DFT results

Y2NiAl7 [I41md, No. 109] was studied in DFT-r2SCAN, where its density of states at the Fermi level equals 0.23 per eV per atom.
Within DFT-r2SCAN, K3V(O2)4 [I-42m] is found to have a pressure coefficient of the band gap dE_g/dP of 3.1 meV/GPa, a calculated band-gap deformation potential dE_g/d ln V of -0.12 eV, a calculated change in the smallest direct energy gap per unit volumetric strain of -0.44 eV and a bulk modulus of elasticity of 39.1 GPa.
Within DFT-r2SCAN, YSc3Hf [P-1, No. 2] (remark: metallic, and in good metals electrons carry most of the heat) is found to have a ratio of bulk modulus to shear modulus of 1.71, a longitudinal wave velocity of 4.51 km s⁻¹, a shear-wave speed cs of 2.59 km s⁻¹, a Debye velocity of 2.87 km s⁻¹, a Debye temperature θD of 290 K and a glass limit of κ_lat of 0.62 W m-1 K-1.
Y4RhAl [F-43m, No. 216] was studied in DFT-r2SCAN, where its stiffness coefficient c11 equals 111 GPa, its stiffness coefficient c12 equals 43.2 GPa and its stiffness coefficient c44 equals 31.0 GPa.